First-principles data

With MACE-MPA-0 (machine-learned potential), we obtain for Pb4Al2TaNbO12 (I4/mmm) a frequency of the lowest Γ-point optical mode (negative values denote imaginary frequencies) of -66.67 cm-1.

Calculations on K2Na2V2O5 (No. 14) with PBE+U yield a mean atomic volume of 16.6 Å^3/atom.